DFT results

| compound | system | method | remark | initial-state O 1s core-level binding energy shift relative to the O average in the defect-free film [eV] |
|---|---|---|---|---|
| a-InGaZnO4 at a low density of 5.24 g/cm³ | O atom (neighbours Ga at 1.87 Å (which has 4 O), Zn at 1.96 Å (4 O), In at 2.04 Å (5 O)), defect-free, quenched sample 3 | r²SCAN | not checked against measurements; a learned potential made the glass | 0.00 |